| compound | symmetry | method | chroma C* | lightness L* | redness a* | yellowness b* | least plasma energy over polarisations [eV] | ratio of the second-greatest to the greatest of the three principal plasma energies |
|---|---|---|---|---|---|---|---|---|
| Mn2Ta | P63/mmc | r²SCAN | 3 | 81 | -1 | 3 | 1.61 | 0.85 |
| Co2Ga4Mn | P4/mmm | r²SCAN | 5 | 79 | -3 | 4 | 1.53 | 0.71 |